DFT results

HISS predicts that the (010) surface of HgZn3STe3 (space group Amm2) (8.5 Å film) has an ionization energy of 6.0 eV.
HISS+SOC predicts that a thin (101)-oriented layer of SrNi2Ga2 (thickness t ≈ 12 Å (ordered-cell indices)) has a density of states within about 0.2 eV of the Fermi level of 0.398 states/eV per atom.
rSCAN gives the (110) surface of MgAgP (space group F-43m) (10.7 Å film) an ionization energy of 4.4 eV.
r2SCAN gives a neutral vacant Ge site (site 4 of 7) in Ge7Si4C (space group Cm, No. 8) (pure-element reservoirs, 36-atom supercell) a formation energy of 3.3 eV.
HSE06 predicts that a thin (010)-oriented layer of Ag5Sn (t_film ≈ 9 Å, surface ∥ parent {110}_cubic) has a calculated band gap of 0.0 eV.
r2SCAN predicts that a neutral vacant Ni site in RhNi (space group I41/amd, No. 141) (simulation box of 36 atoms) has a mean outward shift of the defect site's first shell of neighbours of -0.028 Å and a largest shift of a host atom of 0.038 Å.
rVV10 predicts that Er at the Pb position in lead(II) oxide (PbO) (space group P4/nmm, No. 129) (1-in-16 replacement) has a lattice constant a of 4.095 Å, a lattice constant c of 4.895 Å, a mean distance from the doped site to its 4 nearest neighbours of 2.236 Å and a change in volume per atom of -1.279 %.
PBEsol gives Pb at the In position in AuAg2In (space group P4/mmm, No. 123) (1-in-8 replacement) a density of states within about 0.4 eV of the Fermi level of 0.308 states/eV per atom.
WC predicts that the (1 0 0) surface of GaAlAsSb (space group Pmm2, No. 25) (6.3 Å thick film) has a calculated band gap of 0.0 eV.
HSE06 gives Bi at the Ge position (site 4 of 5) in SnGe5 (space group P63mc, No. 186) (1-in-40 replacement) (remark: doubtful) a net spin moment of the cell of 0.495 μB and a largest spin moment on one atom of 0.025 μB.
r2SCAN predicts that a thin (100)-oriented layer of HfMo2Ga2 (thickness t ≈ 10 Å (ordered-cell indices)) has a density of states within about 0.2 eV of the Fermi level of 0.652 states/eV per atom.
PBEsol gives TaNbWSi6 (space group Fmm2) a density of states within about 0.2 eV of the Fermi level of 0.263 states/eV per atom.